Computed values

transition state of the gas-phase silylation W((CH3)3CN)2(N(CH3)2)2 + Si2H6 → W((CH3)3CN)2(N(CH3)2)(SiH3) + SiH3N(CH3)2, singlet PES
functional: ωB97X-D3(BJ)
Si-N distance (forming bond): 1.93 Å
Si-N Mayer bond order (forming bond): 0.64

S-doped AlN (P63mc, 2.78% of N sites substituted, 1.3×10²¹ cm⁻³), neutral dopant array, unrelaxed cell (undoped r2SCAN lattice), site symmetry m, SOC off
functional: HSE06 on r²SCAN geometries
remark: not checked against measurements
theoretical mean energy of the majority-spin impurity band in the gap (above the valence band edge): 4.25 eV
theoretical bottom of the majority-spin impurity band in the gap (above the valence band edge): 4.09 eV
theoretical top of the majority-spin impurity band in the gap (above the valence band edge): 4.31 eV
filling of the majority-spin impurity band in the gap: 100 %
share on S of the majority-spin impurity band in the gap: 0.0 %
share on S's neighbors of the majority-spin impurity band in the gap: 21 %

reaction Ir(MeCp)(chd)* → Ir(MeCp)* + chd* on Ir(111) precovered with 3.7 NH per nm², 1.61 nm² cell, chd: 1,3-cyclohexadiene
functional: optB88-vdW//rev-vdW-DF2
remark: the same calculation in rev-vdW-DF2 missed its lab check on clean surfaces' barriers; the layer has a lower arrangement that the search missed; the search may have missed a lower arrangement of the layer; the path may rise further; only an estimate, as no saddle converged
activation barrier from the adsorbed reactant: 0.98 eV
energy of the transition state relative to the gas-phase reactant: -0.15 eV

reaction Ru(CH3NC(CH3)NCH2)(Me-amd)(CO)2* → Ru(Me-amd)(CO)2* + CH3NC(CH3)NCH2* on Al/Ru-terminated RuAl(110), Me-amd: N,N'-dimethylacetamidinate
functional: rev-vdW-DF2
remark: this method missed its lab check; the barrier may be far too high, as the path may not begin at the reactant's lowest pose
activation barrier from the adsorbed reactant: 0.88 eV

cubic La2O3, palladium substitutional on lanthanum, at the 8a Wyckoff position with 6 O nearest neighbours, average distance 2.45 Å
functional: r²SCAN with HSE06 band edges
remark: less sure for a partly filled d or f shell; r2SCAN misplaces the host's 4f levels; a charge may not be stable; the host's gap may be too narrow
transition level above valence band (+1/0): 2.14 eV
transition level below conduction band (+1/0): 2.78 eV
transition level above valence band (0/-1): 2.17 eV
transition level below conduction band (0/-1): 2.75 eV
transition level above valence band (-1/-2): 2.87 eV
transition level below conduction band (-1/-2): 2.05 eV

wurtzite AlN (space group P6_3mc), carbon substitutional on nitrogen adjacent to a magnesium substitutional on aluminum, charge 0, spin 1, about Cs symmetry, nucleus: Al with 3 N at 1.86 to 1.90 Å and 1 C at 1.95 Å, 1.95 Å from the atom with the most spin
functional: HSE06 hybrid DFT
remark: the ground state is unsure
quadrupole coupling eQVzz/h of ²⁷Al: 3.94 MHz
field-gradient asymmetry η: 0.26
net spin on the atom (in its Voronoi cell): 0.007 electrons
net s spin on the atom (in its PAW sphere): -0.005 electrons
net p spin on the atom (in its PAW sphere): -0.008 electrons
net d spin on the atom (in its PAW sphere): 0.008 electrons

amorphous Ga-Zn-O with Ga:Zn = 5:1, O atom (neighbours Ga at 1.88 Å (which has 4 O), Ga at 1.90 Å (3 O), Zn at 2.03 Å (4 O), Ga at 2.21 Å (5 O); 2.71 Å from the defect) at interstitial H (charge -1; as H on metal; nearest metals Ga at 1.5 Å, Ga at 2.7 Å, Ga at 2.8 Å, Ga at 3.2 Å and Zn at 3.4 Å)
functional: HSE06 on r²SCAN geometries
remark: such values missed their lab check; a learned potential made the glass; usually not the lowest form at this charge
quadrupole coupling C_Q of ¹⁷O: -2.62 MHz
field-gradient asymmetry η: 0.86

gas-phase abstraction ScCp2Cl + SiCl3 → ScCp2 + SiCl4
functional: ωB97X-D3(BJ)
activation entropy at 298 K and 1 bar (from separated reactants, doublet path): -202.8 J/(mol K)
zero-point contribution to the activation enthalpy (from separated reactants, doublet path): 4.1 kJ/mol

wurtzite GaN, cadmium substitutional on gallium adjacent to beryllium in an interstitial position, charge +1, C1 but nearly Cs symmetry, local vibrational mode: the 4th highest of 7, in a phonon gap
functional: r2SCAN meta-GGA
remark: its lab check passed, but had no case like this
harmonic wavenumber: 494 cm-1

tetragonal (P42/nmc) Hf0.25Zr0.75O2:Ca with Ca at a cation-site fraction of 6.25% and compensating V_O at an O-site fraction of 3.12%, relaxed lattice parameters and positions (zero stress), one Zr23Hf7Ca2O62 SQS, no configurational averaging
functional: r2SCAN meta-GGA
remark: not checked against measurements; the tetragonal cell is distorted, and is tetragonal only on average
theoretical band gap (counting any defect levels): 4.43 eV

amorphous Ga-Zn oxide (Ga:Zn = 2:1), O atom (bonded to 2 Ga and 1 Zn; to 2 Ga and 2 Zn without the defect; 2.86 Å from the defect) at interstitial H (charge +1; as a hydroxyl; nearest metals Zn at 2.4 Å, Ga at 2.4 Å, Ga at 2.5 Å, Zn at 2.6 Å and Ga at 2.7 Å)
functional: r2SCAN meta-GGA
remark: such values missed their lab check; a learned potential made the glass
quadrupole coupling C_Q of ¹⁷O: 4.61 MHz
field-gradient asymmetry η: 0.31

amorphous SiO2 with 4.1 OH per nm², C atom (in a molecule with no bond to the surface; bonded to H, 2 C and Co; one of 5 alike) of intact adsorbed CoCp(CO)2, coverage 0.69 per nm²
functional: HSE06 ΔSCF on r²SCAN+rVV10 geometries
remark: not checked against measurements; one small patch, and a learned potential made the glass; the surface is metastable, as it has a lower form
core-level C 1s binding-energy shift (relative to C bonded to H, 2 C and Co in gaseous CoCp(CO)2): -0.60 eV

reaction cyclo[C(CH3)(NCH3)N(CH3)SiH]* → SiHC(CH3)(NCH3)2* on Ni/Si-terminated NiSi(010) (axes b < a < c)
functional: harmonic transition-state theory on rev-vdW-DF2
remark: this method missed its lab check on barriers
log10 of the forward rate constant in s⁻¹ (200 °C): 10.6
log10 of the forward rate constant in s⁻¹ (300 °C): 11.1
log10 of the forward rate constant in s⁻¹ (400 °C): 11.4
log10 of the backward rate constant in s⁻¹ (300 °C): 9.5

monoclinic ZrO2 (space group P2_1/c), vanadium substitutional on zirconium, μ_tot(q = +1) = 0 μB, μ_tot(q = 0) = 1 μB
functional: DD-r²SCAN
remark: such values missed their lab check
emission width at 0 K (electron capture at charge +1): 0.61 eV

isolated Cu adatom at the B-type step (triangular microfacet) on Zn(0001)
functional: transition-state theory on r²SCAN+rVV10
remark: this method missed its lab check on barriers
rate per path of hopping along the step's foot (25 °C): 3.3e+06 s⁻¹
rate per path of hopping along the step's foot (100 °C): 5.2e+07 s⁻¹
rate per path of hopping along the step's foot (250 °C): 1.2e+09 s⁻¹
rate per path of hopping along the step's foot (400 °C): 6.9e+09 s⁻¹

HfSiO4 in the amorphous state, reaction Hf-O + H2S → Hf-SH + H-O of one molecule with one Hf-O bond, for one 1.97 Å Hf–O bond selected for low product energy, attacked Hf coordinated by 6 O, leaving O by 2 Hf, Hf–O–Hf angle 107°
functional: r²SCAN on r²SCAN+rVV10 geometries
remark: barely checked against measurements; a learned potential made the glass; other bonds change too; probably about 0.2 eV too low, to judge by coupled cluster on molecules; the search is unsure in glasses with a metal; the attacked bond doesn't fully break
transition-state energy (relative to the free gas and the empty glass): 0.25 eV